GGA-PBEsol run on Mg2Ga(0001) (P6_3/mmc, hexagonal), 7.2 Å film finished: work function = 3.89 eV
HSE run on ReAl12 (Im-3), (001) surface, 3.7 Å film finished: work function = 4.19 eV
DFT-LDA run on Mg2Sc2Zr(101) (I4/mmm, tetragonal), 9.5 Å film finished: work function = 3.52 eV
r²SCAN run on SrMgAg(100) (P4/nmm, tetragonal), 11.3 Å film finished: work function = 3.07 eV
DFT-LDA run on Ni2B (Fm-3m), (111) surface, 8.3 Å film finished: work function = 5.02 eV
DFT-LDA run on Zr2Co2Au(100) (P4/mbm, tetragonal), 6.9 Å film finished: work function = 3.32 eV
HISS run on Rh4Al(110) (I4/m, tetragonal), 16.9 Å film finished: work function = 4.60 eV
DFT-LDA run on ordered CaMg1.5Zn0.5(10-10) (P6_3/mmc, hexagonal), 5.3 Å film finished: work function = 2.95 eV